DFT results

6R-TaS2, two-dimensional structure, 4 monolayers / DFT-PBE / density of states within about 0.2 eV of the Fermi level 0.546 states/eV per atom
GaAlNAs (P3m1, No. 156) / DFT-PBEsol / density of states within about 0.2 eV of the Fermi level 0.136 states/eV per atom / mean Fermi velocity 4.192 10⁵ m/s
WGeSi (Cmcm) / DFT-PBE / density of states within about 0.2 eV of the Fermi level 0.171 states/eV per atom
Mo2Ga5 (P4/mbm), (100) surface, 13.7 Å film / DFT-PBE / density of states within about 0.2 eV of the Fermi level 0.573 states/eV per atom
RuCoNiAl6 (P3m1), (11-20) surface, 4.0 Å film / DFT-PBEsol (remark: doubtful) / density of states within about 0.2 eV of the Fermi level 0.623 states/eV per atom
TiVSi4 (Amm2), (010) surface, 7.0 Å film / DFT-PBEsol / density of states within about 0.2 eV of the Fermi level 0.540 states/eV per atom
TiB (Pnma, No. 62) / DFT-PBEsol / density of states within about 0.2 eV of the Fermi level 0.496 states/eV per atom
TaNiB2 (Pnma), (001) surface, 12.2 Å film / DFT-PBEsol / density of states within about 0.2 eV of the Fermi level 0.475 states/eV per atom
MgGdGa (P-62m, No. 189) / DFT-r2SCAN (remark: doubtful) / density of states within about 0.2 eV of the Fermi level 0.255 states/eV per atom / spin polarisation near the Fermi level 22.33 %
NbW2 (100) (I4/mmm, No. 139), thickness t = 8.0 Å / DFT-PBEsol / density of states within about 0.2 eV of the Fermi level 1.004 states/eV per atom
rock-salt NbC (001) (Fm-3m, No. 225), thickness t = 9.0 Å / DFT-PBE / density of states within about 0.2 eV of the Fermi level 0.393 states/eV per atom
alpha-Zr (10-10) (P63/mmc, No. 194), thickness t = 8.3 Å / DFT-PBEsol / density of states within about 0.2 eV of the Fermi level 1.678 states/eV per atom
ZrN, film with its surfaces parallel to the (10-10) planes, thickness t ≈ 11 Å / DFT-PBEsol / density of states within about 0.2 eV of the Fermi level 0.412 states/eV per atom
1T-PtSe2 / r2SCAN+rVV10 / density of states within about 0.2 eV of the Fermi level 0.198 states/eV per atom / mean Fermi velocity 4.578 10⁵ m/s
rutile VO2 (001), thickness t = 4.2 Å / DFT-PBE / density of states within about 0.2 eV of the Fermi level 0.301 states/eV per atom / spin polarisation near the Fermi level 99.38 % / largest spin moment on one atom 0.899 μB
NbWS4 (Pmma, No. 51), two-dimensional structure, 2 monolayers / rev-vdW-DF2 / density of states within about 0.2 eV of the Fermi level 0.477 states/eV per atom
NiSi2 (Fm-3m) / DFT-r2SCAN / density of states within about 0.2 eV of the Fermi level 0.271 states/eV per atom / mean Fermi velocity 6.651 10⁵ m/s
SrFe2As2 (I4/mmm, No. 139) / DFT-PBE (remark: doubtful) / density of states within about 0.2 eV of the Fermi level 0.663 states/eV per atom
Nb2SC MAX phase (11-20), thickness t = 6.5 Å / DFT-PBE / density of states within about 0.2 eV of the Fermi level 0.791 states/eV per atom
NbWMoS6 (Cm, No. 8), two-dimensional structure, 1-layer / vdW-DF-C09 / density of states within about 0.2 eV of the Fermi level 0.364 states/eV per atom
L12 Fe3Ni (111), thickness t = 4.0 Å / DFT-PBEsol / density of states within about 0.2 eV of the Fermi level 1.104 states/eV per atom
tetragonal BaFe2As2 (I4/mmm, No. 139) / DFT-r2SCAN (remark: doubtful) / density of states within about 0.2 eV of the Fermi level 0.615 states/eV per atom
MgCuAl2, film with its surfaces parallel to the (001) planes, thickness ≈ 11 Å, Tl substituted for the outermost Al / DFT (LDA) / density of states within about 0.2 eV of the Fermi level 0.459 states/eV per atom
Ti2CrSi6 (C222), (001) surface, 6.4 Å film / DFT-PBEsol (remark: doubtful) / density of states within about 0.2 eV of the Fermi level 0.891 states/eV per atom
NbS2 (P63mc) / DFT-r2SCAN / density of states within about 0.2 eV of the Fermi level 0.539 states/eV per atom
ThS (110) (Fm-3m, No. 225), thickness t = 10.0 Å / r2SCAN+SOC / density of states within about 0.2 eV of the Fermi level 0.869 states/eV per atom
IrCoSi2, (001) film, about 9 Å thick, with Ru for the outermost Ir / WC / density of states within about 0.2 eV of the Fermi level 0.505 states/eV per atom
fcc Co (111), thickness t = 12.2 Å / DFT-PBE / density of states within about 0.2 eV of the Fermi level 0.970 states/eV per atom / spin polarisation near the Fermi level -68.58 % / largest spin moment on one atom 1.780 μB
Hf, film with its surfaces parallel to the (10-10) planes, thickness ≈ 11 Å, Zr substituted for the outermost Hf / DFT-PBEsol / density of states within about 0.2 eV of the Fermi level 1.390 states/eV per atom
InBi (P63/mmc), (10-10) surface, 3.6 Å film / DFT (LDA) (remark: doubtful) / density of states within about 0.2 eV of the Fermi level 0.513 states/eV per atom
Hf2Zr2CN3 (11-20) (R3m, No. 160), thickness t = 8.1 Å / DFT-r2SCAN / density of states within about 0.2 eV of the Fermi level 0.402 states/eV per atom
SnSb (Pmna, No. 53) / DFT-PBE / density of states within about 0.2 eV of the Fermi level 0.504 states/eV per atom